DFT results

tetragonal BaMg2P2 (I4/mmm) by HSE06 -> calculated largest eigenvalue gap in the neighborhood of the Fermi level 1.310 eV, calculated energy separation between the highest filled and lowest empty states 1.310 eV